{"compound": "amorphous Ta₂O₅ with 4.7 OH per 100 Å² of surface", "system": "bis(ethylcyclopentadienyl)ruthenium adsorbed, lateral cell area 1.27 nm², under 10 Pa of gas", "method": "transition-state theory on ωB97M-V//r2SCAN+rVV10", "remark": "not checked against measurements; one patch of a glass that a learned potential made; the slab has a lower form", "log10 of the equilibrium fractional coverage by the intact molecule at 250 °C, ignoring reactions": -0.6}
{"compound": "bare Ru(0001)", "system": "reaction AlMe3 → AlMe2* + Me* (AlMe3 = trimethylaluminium) at a full inhibitor layer of bis(dimethylamino)dimethylsilane (bound by SiMe2(NMe2)2 → SiC6H17N2* + ½ H2; 1.9 per nm²), less one molecule per cell,, 1.57 nm² cell", "method": "optB88-vdW//r2SCAN+rVV10", "remark": "not checked against measurements; an unconfirmed saddle", "ΔETS (vs. separated reactants) [eV]": -1.79}
{"compound": "AlCl₂I adsorbed on an aluminum-terminated γ-TiAl(110) slab", "method": "optB88-vdW//rev-vdW-DF2", "remark": "the same calculation in rev-vdW-DF2 missed its lab check; some starts fell apart, so it may be short-lived", "Ead (negative = bound) [eV]": -2.09, "formation energy referenced to solid Al and gas-phase HCl, HI and H₂ [eV]": -5.26}
{"compound": "zinc-blende SiGe", "space_group": "F-43m", "system": "S on Si's site, an ordered alloy, in its lowest form at each charge", "method": "DD-r2SCAN", "remark": "not checked against measurements", "Ω_rel for q = +1 with EF at the valence-band maximum [Å3]": 4.5, "relaxation volume of the defect with charge +1, electron chemical potential at the CBM [Å3]": 1.8, "formation energy shift per percent of tensile biaxial (001) strain, q = +1, at EF = EV [meV/%]": -31, "dE_f/dε (uniaxial stress ∥ [110], tensile ε > 0, q = +1, EF = E_VBM) [meV/%]": -15}
{"compound": "reaction of [Zn(NH₃)₄]²⁺ with NH₃ in water to give [Zn(NH₃)₅]²⁺", "method": "ωB97M-V/SMD//B3LYP-D4 with no outer waters", "remark": "this method missed its lab check; the method's mean absolute error on like measurements is 8.1 log units", "lg K for complex formation at 25 °C": -1.1, "ΔG°_rxn(25 °C) [kJ mol⁻¹]": 6.4}
{"compound": "OCHNCHC(O)O* → OCHNCHCO* + O* on Cu(111)", "method": "harmonic transition-state theory on rev-vdW-DF2", "remark": "this method missed its lab check on barriers", "log10(kf/s⁻¹) at 200 °C": 3.4, "log10(kf/s⁻¹) at 300 °C": 5.2, "log10(kf/s⁻¹) at 400 °C": 6.4, "300 °C reverse rate constant per site at unit coverages, log10(k/s⁻¹)": 10.8}
{"compound": "Ge–Sn bond oxidation in GeH₂(OH)-SnH₃ (GeSn model cluster) by aqueous HO₂⁻", "system": "microsolvated by 3 additional waters, 1 mol/L etchant, concerted oxidation", "method": "ωB97M-V/SMD//B3LYP-D4", "remark": "this method missed its lab check", "ΔG(separated reactants → reactant complex) at 25 °C [kJ mol⁻¹]": 15.9, "Gibbs energy of the transition state relative to the separated reactants (Ge-O forms, Sn-O forms, Ge-Sn breaks, O-O breaks and H transfer, 25 °C) [kJ/mol]": 68.2, "relative free energy of the product complex (PC) at 25 °C, with the sum of the isolated reactants set to zero [kJ mol⁻¹]": -336.1}
{"compound": "tetragonal GeSi₃", "space_group": "P4̄m2", "system": "W-on-Si substitution, at the 1c lattice site of an ordered alloy, with 4 silicon neighbours averaging 2.36 Å from the site, grown to favour this defect most, with tungsten at a chemical potential of -0.93 eV and silicon at 0 eV, taking the pure elements as zero", "method": "r2SCAN with HSE06 band edges", "remark": "not checked against measurements", "formation energy E_f of the defect with charge +2 for a Fermi level at the top of the valence band [eV]": 5.18, "formation energy E_f of the defect with charge +1 for a Fermi level at the top of the valence band [eV]": 4.92, "formation energy E_f of the defect with charge 0 for a Fermi level at the top of the valence band [eV]": 4.41, "formation energy E_f of the defect with charge -1 for a Fermi level at the top of the valence band [eV]": 5.24, "energy of defect formation with the Fermi level at the gap centre [eV]": 4.41}
{"compound": "V_O filled by two H in amorphous In-Ga-O, In:Ga = 1:1", "method": "HSE06", "remark": "a learned potential made the glass; not checked against measurements; the RPA puts such levels lower in energy", "standard deviation among sites of the thermodynamic charge transition level (+2/0) [eV]": 0.21, "standard deviation of the (+2/0) charge transition level over sites, after any downhill hop in each charge state [eV]": 0.25}
{"compound": "MoO(CH₃)Cl* → MoO(CH₃)* + Cl* on Mo(110)", "method": "rev-vdW-DF2", "transition-state Mo–Cl bond length for the bond being broken [Å]": 2.69, "magnitude of the TS imaginary frequency with the slab atoms held fixed [cm⁻¹]": 65, "Q_ads^TS (Bader, net) [e]": -1.34, "zero-point energy correction to the forward activation energy [eV]": 0.00}
{"compound": "amorphous indium gallium oxide with an atomic In:Ga ratio of 3:1", "system": "O atom (bonded to 3 In and 1 Ga; 3.07 Å from the defect) at interstitial H (charge +1; as a hydroxyl; nearest metals In at 2.4 Å, Ga at 2.6 Å, In at 2.7 Å, In at 2.9 Å and Ga at 3.2 Å)", "method": "HSE06 on r2SCAN geometries", "remark": "such values missed their lab check; a learned potential made the glass", "oxygen-17 quadrupolar coupling C_Q [MHz]": 1.17}
{"compound": "gas-phase reaction HfCpCl3 + SiH3OH → Hf(OSiH3)Cl3 + CpH", "system": "second reactant: a molecular model of a lone silanol, in its smallest model; surface modeled: silica", "method": "ωB97M-V//ωB97X-D3(BJ)", "Eckart transmission coefficient for the highest-energy transition state at 100 °C": 2.7, "Eckart transmission coefficient for the highest-energy transition state at 200 °C": 1.8, "Eckart transmission coefficient for the highest-energy transition state at 300 °C": 1.5, "Eckart transmission coefficient for the highest-energy transition state at 400 °C": 1.3}
{"compound": "O vacancy in the near-interface region of a SiO₂/Si₃N₄ heterostructure", "system": "at a depth of 0.4 Å in amorphous Si₃N₄ from interface 2, 2-fold coordinated by Si", "method": "HSE06", "remark": "one site in one model; this method missed its lab check", "disproportionation energy U_eff for 2 D^q → D^(q+1) + D^(q−1), q = +1 [eV]": -1.10}
{"compound": "beta-trisilicon tetranitride", "space_group": "P6₃/m", "system": "Fe in an interstitial position, charge 0, spin 1, about S6 symmetry, nucleus: N with 3 Si at 1.74 to 1.75 Å, 2.48 Å from the atom with the most spin, mean of 6 alike", "method": "r2SCAN on HSE06 geometries", "remark": "in a test radical the isotropic part was over 25% off the all-electron value", "isotropic ¹⁴N hfcc [MHz]": 2.43, "dipolar hyperfine coupling T of ¹⁴N (A∥ = A_iso + 2T) [MHz]": 0.72}
{"compound": "H-loss channel forming CF₃CF₂CH₂O⁻ in DEA to gaseous C₂F₅CH₂OH", "system": "parent molecule: 2,2,3,3,3-pentafluoro-1-propanol", "method": "ωB97M-V//ωB97X-D3(BJ)", "remark": "not checked against measurements", "thermodynamic threshold (T = 0 K) [eV]": 1.86}
{"compound": "gas-phase reaction TaF4(OiPr) → TaF4(OH) + propene", "method": "PBE0-D3(BJ)", "remark": "not checked against measurements", "ΔrH(298 K) [kJ mol⁻¹]": 89.2, "ΔrS(298 K, 1 bar) [J/(mol K)]": 162}
{"compound": "amorphous In-Ga-Zn oxide (In:Ga:Zn = 1:3:6)", "system": "hydroxyl's O at interstitial H (charge +1)", "method": "r2SCAN with half a core hole", "remark": "such values missed their lab check; a learned potential made the glass; some sites aren't minima in HSE06; some sites include a lasting rearrangement of the glass", "O K-edge XANES onset energy shift with respect to the same atom in the defect-free host, averaged over the 3 sites where the absorber is bonded to 1 Ga and 1 Zn [eV]": 2.14, "O K-edge XANES onset energy shift with respect to the same atom in the defect-free host, averaged over the 3 sites where the absorber is bonded to 1 In and 2 Zn [eV]": 1.79, "shift of the onset of the O K-edge absorption (relative to the same atom without the defect, mean over the 3 sites where it's bonded to 3 Zn) [eV]": 1.98, "O K-edge absorption centroid shift relative to the same atom without the defect, averaged over 15 sites [eV]": 1.36, "shift in the centre of gravity of the O K-edge absorption with respect to the same atom in the absence of the defect, minimum across 15 sites [eV]": 0.88, "defect-induced shift of the O K-edge XAS centroid for the same atom (highest of 15 sites) [eV]": 1.62}
{"compound": "clean NiAl(110) slab", "system": "N atom (bonded to 2 C and Zr, and to Al of the surface; one of 2 alike) of intact adsorbed Zr(NMe2)4, coverage 1.08 × 10¹⁴ cm⁻²", "method": "PBEsol ΔSCF on r2SCAN+rVV10 geometries", "remark": "not checked against measurements", "N 1s CLS vs. N bonded to 2 C and Zr in gaseous tetrakis(dimethylamido)zirconium(IV), aligned to the vacuum level by adding the adsorbate-free slab's work function [eV]": 0.07}
{"compound": "exchange reaction Pt(CH₂CHCH₂)₂(g) + SiH₂Cl₂(g) → Pt(CH₂CHCH₂)Cl(g) + SiH₂ClCH₂CHCH₂(g)", "method": "r2SCAN-D4//ωB97X-D3(BJ)", "remark": "not checked against measurements", "TS enthalpy at 298 K relative to separated reactants (singlet pathway, step 2 of 2) [kJ mol⁻¹]": 73.0}
{"compound": "Rh(111) with Al in a quarter of its top layer", "method": "PBEsol", "remark": "the added element's arrangement is assumed", "d-band centre of top-layer Rh with respect to EF [eV]": -1.73}
{"compound": "CH3C(CH)NC adsorbed on Ni(111)", "method": "RPBE//rev-vdW-DF2", "remark": "the same calculation in rev-vdW-DF2 missed its lab check", "formation energy E_f with respect to gaseous CH₄, NH₃ and H₂ [eV]": 6.32}
{"compound": "dissociative electron attachment to gas-phase AlH(NCO) forming NCO⁻ and AlH", "method": "r2SCAN-D4//ωB97X-D3(BJ)", "remark": "not checked against measurements", "thermodynamic threshold (T = 0 K) [eV]": 0.71}
{"compound": "neutral loss of PF₃ on electron ionization of gaseous Ni(CO)₂(PF₃) (products: Ni(CO)₂⁺ + PF₃ + 2 e⁻)", "method": "B2GP-PLYP-D3(BJ)//ωB97X-D3(BJ)", "remark": "not checked against measurements; the double hybrid and the other functionals disagree", "thermodynamic threshold (T = 0 K) [eV]": 10.53}
{"compound": "Pd substituting for one Ir atom at a depth of 2.2 Å in Ir(111)", "method": "RPBE on rescaled rev-vdW-DF2 geometries", "remark": "the same calculation in rev-vdW-DF2 missed its lab check on pure metals", "formation energy of substitutional Pd on the Ir site (referenced to the elemental solids) [eV]": 0.41, "segregation energy relative to the equivalent site 4.4 Å below the surface (negative if this site is favored) [eV]": -0.03}
{"compound": "scission of chemisorbed Co(CH₂CHCH₂) into adsorbed Co and adsorbed CH₂CHCH₂ on Al/Co-terminated CoAl(110)", "method": "harmonic transition-state theory on RPBE//rev-vdW-DF2", "remark": "the program warned about an electronic state; the saddle has no imaginary mode on a rigid slab", "log10(kf/s⁻¹) at 200 °C": 1.8, "log10(kf/s⁻¹) at 300 °C": 3.6, "log10(kf/s⁻¹) at 400 °C": 4.8}
{"compound": "gaseous SiF3(OiPr)⁻", "system": "doublet, anion of: trifluoro(isopropoxy)silane", "method": "ωB97X-D3(BJ)", "remark": "the ion is at best metastable", "ZPE [eV]": 2.901}
{"compound": "the gas-phase dissociation Ir(O)H → IrO + H", "method": "ωB97M-V//ωB97X-D3(BJ)", "remark": "not checked against measurements; a ground state's spin is unsure", "bond dissociation energy at 0 K [eV]": 2.97}
{"compound": "free-standing (1̄01) slab of monoclinic (P21/c) ZrO₂ with 8 cation layers", "system": "relaxed in-plane lattice parameters, as-cut surface areas, clean surfaces", "method": "r2SCAN+rVV10", "remark": "not checked against measurements", "average nearest-neighbour bond length in cation plane 1 counted inwards from the surface (mean of upper and lower faces) [Å]": 2.046, "average nearest-neighbour bond length in cation plane 2 counted inwards from the surface (mean of upper and lower faces) [Å]": 2.143, "average nearest-neighbour bond length in cation plane 3 counted inwards from the surface (mean of upper and lower faces) [Å]": 2.163, "average nearest-neighbour bond length in cation plane 4 counted inwards from the surface (mean of upper and lower faces) [Å]": 2.145}
{"compound": "amorphous Al2O3 with 7.2 OH per nm²", "system": "reaction O-H* + MoO2Cl2 → O-MoO2Cl* + HCl at a full inhibitor layer of trichloro(propyl)silane (bound by Si(nPr)Cl3 + H* → SiC3H7Cl2* + HCl; 2.7 per nm²), less one molecule per cell,, 1.11 nm² cell", "method": "HSE06-D3(BJ)//r2SCAN+rVV10", "remark": "not checked against measurements; one patch of a glass that a learned potential made; the slab has a lower form", "adsorbed-product state energy with respect to the isolated reactants [eV]": -1.10, "reaction energy including product desorption, relative to the separated reactants [eV]": -0.56}
{"compound": "amorphous gallium zinc oxide with an atomic Ga:Zn ratio of 1:2", "system": "Ga atom (bonded to 4 O; 3.44 Å from the defect) at interstitial H (charge -1; as H on metal; nearest metals Zn at 1.6 Å, Zn at 1.7 Å, Zn at 2.9 Å, Ga at 3.0 Å and Zn at 3.2 Å)", "method": "LAK on r2SCAN geometries", "remark": "such values missed their lab check; a learned potential made the glass; usually not the lowest form at this charge", "⁷¹Ga C_Q [MHz]": 15.9}
{"compound": "gas-phase silylation TS for IrCl(CO)₃ + SiH₄ → Ir(SiH₃)(CO)₃ + HCl", "system": "step 1 of 2 along the singlet reaction coordinate", "method": "ωB97X-D3(BJ)", "r(Ir–Cl) of the scissile bond [Å]": 2.42, "Mayer bond order (MBO) of the Ir–Cl bond cleaved during the reaction": 0.65, "r(H–Si) of the scissile bond [Å]": 1.62, "Mayer bond order (MBO) of the H–Si bond cleaved during the reaction": 0.70, "Ir-Si bond distance (bond that forms during the reaction) [Å]": 2.59, "Ir-Si Mayer bond order (bond formed by the reaction)": 0.39}
{"compound": "amorphous InGaZnO_x (In/Ga/Zn molar ratio 1/2/1)", "system": "In atom (bonded to 6 O; to 5 O without the defect; 2.74 Å from the defect) at an O vacancy holding two H (charge +2; as one H on metal and a hydroxyl; the missing O was bonded to 2 In, 1 Ga and 1 Zn; nearest metals Zn at 2.0 Å, Ga at 2.1 Å, In at 2.5 Å, In at 2.9 Å and Ga at 3.2 Å)", "method": "HSE06 on r2SCAN geometries", "remark": "such values missed their lab check, which had only other elements; a learned potential made the glass", "¹¹⁵In NMR quadrupolar coupling parameter C_Q [MHz]": -249}